DFT results

PtSr8Si2O14 in C2, #5 / HSE06 / computed band gap: 4.0 eV
Ag2MgSiTe4 in I-4 / HSE06 / computed band gap: 1.8 eV
SnHg8Mg7Si16As32 in I-4, #82 / r²SCANh / computed band gap: 0.2 eV
GaSc7Mg48Li8O64 in I4/mmm, #139 / HSE06 / computed band gap: 6.1 eV
Ba2VSi2O8 in P4bm / HSE06 / computed band gap: 4.1 eV
SnAu2SrS4 in I222, #23 / G0W0 with spin-orbit coupling / computed band gap: 2.2 eV
ZnDyKSe3 in Cmcm, #63 / HSE06 (remark: 4f levels left out) / computed band gap: 3.0 eV
In2Cd2O5 in R3m, #160 / an optimally tuned hybrid with spin-orbit coupling / computed band gap: 2.0 eV
HfSr6O8 in Fm-3m, #225 / G0W0 with spin-orbit coupling / computed band gap: 5.8 eV
Ag16CuCd8Si7O32 in P1 / HSE06 / computed band gap: 1.0 eV
OF2 in Aea2, #41 / HSE06 / computed band gap: 5.6 eV
VSe5 in C2/m, #12 / r²SCAN+rVV10 / computed band gap: 0.7 eV